{"compound": "AgRbS3", "space_group": "C2/c, no. 15", "method": "r²SCAN+rVV10", "density-of-states mass of conduction electrons [m₀]": 0.51, "effective density of states in the conduction band at 300 K [cm⁻³]": 9.1e+18, "energy separation to the next conduction band [eV]": 0.73, "valence-band hole effective mass [m₀]": 2.0, "hole density-of-states effective mass [m₀]": 4.6, "N_v at 300 K [cm⁻³]": 2.5e+20}
{"compound": "Ga2CoSc2", "space_group": "C2/m, no. 12", "method": "r²SCAN", "compression modulus [GPa]": 92}